DFT results

Br/Mo(110) at a coverage of 4.8 atoms/nm², recoil ejection of MoBr from the surface, single trajectory, E_recoil = 9.63 eV, whole-group kick of MoBr (shared ligands counted) outward along the surface normal, 10 Mo-Mo + 2 Br-Mo anchoring bonds, Mo depth 2.13 Å below the highest atom, 0.84 nm² cell at 0 K by r2SCAN molecular dynamics => rise of the MoBr (at 171.67 fs) 3.52 Å, rise of the MoBr (at 231.67 fs) 4.03 Å, rise of the MoBr (at 327.67 fs) 4.52 Å